Computed values

1. In3P2Sb (space group I4/mmm), at 2 GPa: DFT (PBEsol) density of states within about 0.2 eV of the Fermi level 0.489 states/eV per atom